CaLaMgAl (F-43m) | DFT (r2SCAN) | unscreened free-carrier plasma energy ħω_p 2.76 eV | ħω of the lowest plasmon 11.11 eV | localised surface plasmon Q factor (−ε1/ε2) for 633 nm light 0.06 | solar absorptance of an opaque sample 41 % | fraction of daylight transmitted by a 10-nm-thick film 19 % | absorptive part ε2 of the interband dielectric function averaged from 800 to 2500 nm 30
SrPdTl2 (Cmcm) | DFT (r2SCAN) | unscreened free-carrier plasma energy ħω_p 4.50 eV | lowest of the three principal unscreened plasma energies 4.02 eV | ħω of the lowest plasmon 10.61 eV | localised surface plasmon Q factor (−ε1/ε2) for 633 nm light 0.18 | solar absorptance of an opaque sample 37 % | fraction of daylight transmitted by a 10-nm-thick film 28 %
W6AlGe (Pm-3) | DFT (r2SCAN) | unscreened free-carrier plasma energy ħω_p 5.36 eV | ħω of the lowest plasmon 22.60 eV | solar absorptance of an opaque sample 41 % | fraction of daylight transmitted by a 10-nm-thick film 13 % | absorptive part ε2 of the interband dielectric function averaged from 800 to 2500 nm 33
Ni2Rh2Zn (C2/m) | DFT (r2SCAN) | unscreened free-carrier plasma energy ħω_p 4.15 eV | lowest of the three principal unscreened plasma energies 3.40 eV | localised surface plasmon Q factor (−ε1/ε2) for 633 nm light 0.47 | solar absorptance of an opaque sample 30 % | fraction of daylight transmitted by a 10-nm-thick film 15 % | width of the hyperbolic region 0.00 eV